crystal & space group & case & theory & theoretical VBM–CBM gap [eV] & expt. \\
\hline
tetragonal MgNb2Sc & P4/mmm & - & LAK & 0.00 & - \\
B1 AlN & - & [110]–[001] shear strain: +1.2% & DFT-HSE06 & 5.95 & unstrained AlN (2H, P63mc): band gap = 6.2 eV (300 K) \\
hexagonal La2O6ScY & P-6m2 & - & revPBE0+SOC & 3.83 & - \\
monoclinic ordered InGaS2.5Se0.5 & C2 & - & DFT-HSE06 & 0.98 & - \\
cubic HfO8Sr6 & Fm-3m & - & DFT (LDA) & 3.73 & - \\
orthorhombic AlKSeTe & I212121 & lattice fixed to that of AgAlSeTe & DFT-HSE06 & 3.03 & - \\
tetragonal ordered Mg0.5Zn0.5O & P-4m2 & pressure: 5 GPa & DD-r2SCANH & 5.02 & Mg0.5Zn0.5O (alloy): band gap = 4.5 eV (film, metastable solid solution) \\
orthorhombic CaO3Sn & Cmcm & [100] axis strained uniaxially by -2% & DFT-HSE06 & 4.53 & unstrained CaO3Sn (orthorhombic perovskite, Pnma): band gap = 4.4 eV \\
LaCu & R-3m & on the lattice of SrCu & MS1 & 0.00 & - \\
orthorhombic ordered Hf0.5Zr0.5O2 & Pmmn & [010]–[100] shear strain: +1.5% & DFT-r2SCAN & 4.76 & - \\
rhombohedral AuLaO2 & R-3m & pressure: 12 GPa & HISS & 3.94 & - \\
Ba2AlTaO6 & Fm-3m & at 10 GPa & DFT-HSE06 & 4.86 & - \\